| compound | space group | system | functional | result |
|---|---|---|---|---|
| Hf2TiO6 | P42/mnm | holes | HSE06 + spin-orbit coupling | Seebeck coefficient at 900 K (doping 1e+18 per cm³) 722 μV/K; Seebeck coefficient at 900 K (doping 1e+19 per cm³) 523 μV/K; Seebeck coefficient at 900 K (doping 1e+20 per cm³) 327 μV/K; Seebeck coefficient at 900 K (doping 1e+21 per cm³) 148 μV/K |
| BaSr5S6 | C2/m | holes | r2SCAN + spin-orbit coupling | Seebeck coefficient at 900 K (doping 1e+18 per cm³) 743 μV/K; Seebeck coefficient at 900 K (doping 1e+19 per cm³) 545 μV/K; Seebeck coefficient at 900 K (doping 1e+20 per cm³) 350 μV/K; Seebeck coefficient at 900 K (doping 1e+21 per cm³) 170 μV/K |
| CdSnSbP | I212121 | electron carriers | HSE06 + spin-orbit coupling | Seebeck coefficient at 900 K (doping 1e+18 per cm³) -170 μV/K; Seebeck coefficient at 900 K (doping 1e+19 per cm³) -152 μV/K; Seebeck coefficient at 900 K (doping 1e+20 per cm³) -116 μV/K |
| Sc2O2Se | P63/mmc | electrons | HSE06 + spin-orbit coupling | Seebeck coefficient at 900 K (doping 1e+18 per cm³) -656 μV/K; Seebeck coefficient at 900 K (doping 1e+19 per cm³) -458 μV/K; Seebeck coefficient at 900 K (doping 1e+20 per cm³) -264 μV/K; Seebeck coefficient at 900 K (doping 1e+21 per cm³) -99 μV/K |
| TiGeO3 | I4/m | electrons | HSE06 + spin-orbit coupling | Seebeck coefficient at 900 K (doping 1e+18 per cm³) -647 μV/K; Seebeck coefficient at 900 K (doping 1e+19 per cm³) -449 μV/K; Seebeck coefficient at 900 K (doping 1e+20 per cm³) -254 μV/K; Seebeck coefficient at 900 K (doping 1e+21 per cm³) -72 μV/K |
| Cu3NbSe2S2 | Cmm2 | holes in the valence band | r2SCAN + spin-orbit coupling | Seebeck coefficient at 900 K (doping 1e+18 per cm³) 742 μV/K; Seebeck coefficient at 900 K (doping 1e+19 per cm³) 544 μV/K; Seebeck coefficient at 900 K (doping 1e+20 per cm³) 348 μV/K; Seebeck coefficient at 900 K (doping 1e+21 per cm³) 168 μV/K |
| indium selenide (In6Se7) | P21/m | holes in the valence band | HSE06 + spin-orbit coupling | Seebeck coefficient at 900 K (doping 1e+18 per cm³) -53 μV/K; Seebeck coefficient at 900 K (doping 1e+19 per cm³) 152 μV/K; Seebeck coefficient at 900 K (doping 1e+20 per cm³) 155 μV/K; Seebeck coefficient at 900 K (doping 1e+21 per cm³) 54 μV/K |
| Be2GeSiP4 | I-4 | holes | r2SCAN + spin-orbit coupling | Seebeck coefficient at 900 K (doping 1e+18 per cm³) 674 μV/K; Seebeck coefficient at 900 K (doping 1e+19 per cm³) 485 μV/K; Seebeck coefficient at 900 K (doping 1e+20 per cm³) 291 μV/K; Seebeck coefficient at 900 K (doping 1e+21 per cm³) 118 μV/K |